{"formula": "CdZn3Se4", "sg": "R3m", "case": "+2.4% biaxial strain in the (11-20) plane, other dimensions held", "xc": "DFT-HSE06", "wavenumber of the lowest-lying optical phonon at the Brillouin zone centre (negative if imaginary) [cm^-1]": 37.66}
{"formula": "Zr3MoIr2", "sg": "Cmmm", "xc": "DFT-HSE06", "heat of formation [eV atom⁻¹]": -0.77}
{"formula": "Sn2GePb5", "sg": "P3m1", "xc": "LAK", "volume per atom [A^3/atom]": 41.2}
{"formula": "In2Ga4TeS3Se2", "sg": "Cm", "xc": "r2SCAN+D3(BJ)", "heat of formation [eV atom⁻¹]": -0.64}
{"formula": "rubidium hexachloroplumbate(IV) (Rb2PbCl6)", "sg": "P-3m1", "lab value": "Rb2PbCl6 (Fm-3m): formation enthalpy = -1293 kJ/mol (single crystal, 298 K)", "xc": "DFT-PBEsol", "heat of formation [eV atom⁻¹]": -1.35}
{"formula": "NbMoSeTe3", "sg": "P3m1", "case": "(0001) biaxial strain, ε = -1.5%", "xc": "rVV10", "remark": "doubtful: two programs disagree under rVV10", "mean density of states in a window of roughly ±0.2 eV centred on EF [states/eV per atom]": 0.589}
{"formula": "NaSe3", "sg": "Imm2", "xc": "SevenNet-0 (machine-learned potential)", "heat of formation [eV atom⁻¹]": -0.40}
{"formula": "Mn2IrIn", "sg": "F-43m", "xc": "DFT-r2SCAN", "remark": "not the ground state", "mean density of states in a window of roughly ±0.2 eV centred on EF [states/eV per atom]": 0.283, "average Fermi velocity [10⁵ m/s]": 6.329, "spin polarization P close to the Fermi level [%]": 42.33, "largest local magnetic moment (spin contribution) [μ_B]": 4.101}
{"formula": "rhombohedral moly disulfide", "xc": "DFT (LDA)", "wavenumber of the lowest-lying optical phonon at the Brillouin zone centre (negative if imaginary) [cm^-1]": 294.7}
{"formula": "ordered Na0.5K0.5Br", "sg": "Fm-3m", "xc": "HSE06+BSE", "real part of the complex refractive index at 589 nm with excitonic effects": 1.971}
{"formula": "CdBeSSe", "sg": "Pmn2_1", "case": "(001) biaxial strain, ε = +1.6%", "xc": "DFT-r2SCAN", "strain energy per atom [meV/atom]": 4.449, "mean biaxial stress (tension positive) [GPa]": 2.090}
{"formula": "TiSn2S3Se3", "sg": "R3", "xc": "MACE-MPA-0+D3(BJ) (machine-learned potential)", "remark": "without LO-TO splitting", "ω_max(Γ) [cm^-1]": 284}
{"formula": "HfNbP2", "sg": "R3m", "xc": "SCAN", "heat of formation [eV atom⁻¹]": -1.10}
{"formula": "CuAsS2", "sg": "Pnma", "xc": "HISS", "calculated energy band gap [eV]": 1.45}
{"formula": "hcp In", "sg": "P63/mmc", "xc": "DFT-PBEsol", "mean density of states in a window of roughly ±0.2 eV centred on EF [states/eV per atom]": 0.475, "average Fermi velocity [10⁵ m/s]": 13.34}
{"formula": "1T-platinum disulphide", "case": "[1-100]–[0001] shear strain: +2.25%", "xc": "rev-vdW-DF2", "wavenumber of the lowest-lying optical phonon at the Brillouin zone centre (negative if imaginary) [cm^-1]": 291.8}